Computed values

| compound | space group | system | functional | remark | E_f [eV] |
|---|---|---|---|---|---|
| CuIrCa2N | P4/mmm, #123 | neutral copper vacancy defect, 30-atom cell, from the pure elements | r2SCAN+SOC | doubtful: it includes the strain energy of another functional's geometry | -0.16 |
| ZnLiCl3 | C2/m, #12 | neutral chlorine interstitial, 30-atom cell, from the pure elements | MACE-MPA-0+D3(BJ) (machine-learned potential) | doubtful | 0.44 |
| SnGe11 | Pm, #6 | neutral oxygen at an interstitial site, 24-atom cell, Sn-rich | r2SCAN | - | -1.55 |
| Cu4LaCa2Si4 | Immm, #71 | neutral copper-on-silicon antisite (3-fold site), 33-atom cell, from the pure elements | r2SCAN+SOC | doubtful: it includes the strain energy of another functional's geometry | 1.37 |
| Zr2Ge | P31m | neutral Ge vacancy (site 2 of 2), 27-atom cell, Ge-rich | r2SCAN+rVV10 | - | 4.14 |
| ordered Hg0.4Zn0.6S0.8Se0.2 | I-4m2, #119 | neutral zinc interstitial, 30-atom cell, from the pure elements | r2SCAN | - | 1.70 |
| PdRhYCa | F-43m, #216 | neutral palladium vacancy defect, 32-atom cell, from the pure elements | PET-OMat-S (machine-learned potential) | - | 1.35 |
| SrCuGa6 | P4/mmm | neutral Ga vacancy (next to 2 Cu and 3 Ga), 32-atom cell, from the pure elements | SevenNet-l3i5 (machine-learned potential) | - | 0.74 |
| ordered BaIn0.5Ga3.5 | P-4m2, #115 | neutral gallium vacancy defect (site 4 of 5), 30-atom cell, from the pure elements | r2SCAN+rVV10+SOC | doubtful: it includes the strain energy of another functional's geometry | 1.64 |
| NbW2SnS8 | P3m1 | neutral W vacancy (site 2 of 2), 36-atom cell, from the pure elements | mBEEF | doubtful: it includes the strain energy of another functional's geometry | 4.75 |
| WNb5 | Cmmm, #65 | neutral niobium vacancy defect (next to 12 Nb and 2 W), 24-atom cell, Nb-rich | PBEsol | - | 3.52 |
| Pd7Mn | Fm-3m, #225 | neutral palladium vacancy defect (next to 12 Pd), 32-atom cell, Pd-rich | HSE06 | not the ground state; doubtful: it includes the strain energy of another functional's geometry | 1.43 |